At the DFT (PBEsol) level, Au substituting for Cd (next to 4 S) in Mg2Cd3S4Te [I-4m2] (1 in 15) shows an energy of substitution of 2.34 eV.